Simulation summary

β-silicon nitride, substitutional Nb on the Si site, charge 0, spin 1/2, about Cs symmetry, nucleus: Nb with 5 N at 1.94 to 2.76 Å, part of the defect and with the most spin | HSE06 (remark: transition-metal guests' couplings missed their lab check; the orbital term is left out, and may be large) | dipolar ⁹³Nb hyperfine coupling T (A∥ = A_iso + 2T): 84.1 MHz
monoclinic hafnium oxide, complex of substitutional Nb on the Hf site and a N interstitial, charge -1, spin 1/2, about C1 symmetry, nucleus: Nb with 7 O at 2.00 to 2.33 Å and 1 N at 2.10 Å, part of the defect and with the most spin | DD-PBE0 on HSE06 geometries (remark: transition-metal guests' couplings missed their lab check; this charge is never the stable one; the orbital term is left out, and may be large) | dipolar ⁹³Nb hyperfine coupling T (A∥ = A_iso + 2T): -90.9 MHz